First-principles data

Within HSE06, a pair made of substitutional zinc and a cobalt interstitial in elemental silicon-I (charge 0, spin 1/2, about Cs symmetry, nucleus: Zn with 4 Si at 2.29 to 2.60 Å and 1 Co at 2.40 Å, part of the defect, 2.4 Å from the atom with the most spin) (remark: the ground state is unsure; may be spin-contaminated; the isotropic part lacks core polarization) is found to have a principal ⁶⁷Zn hyperfine value (smallest in size) of 3.73 MHz, a principal ⁶⁷Zn hyperfine value (middle in size) of 8.42 MHz and a principal ⁶⁷Zn hyperfine value (largest in size) of -13.9 MHz.